First-principles data

LiGaTe2 (lithium gallium ditelluride) (#33) / r2SCAN+rVV10 with the gap of HSE06, with independent particles / film extinction coefficient at 248 nm 1.53 / film RI at 248 nm 2.92
Au2SbAsTe2 (#14), temperature: 600, bands: hse06, carriers: electrons, doping: 19 / strained cells' stresses (r2SCAN+rVV10) / longitudinal elastic constant supplied to AMSET 69 GPa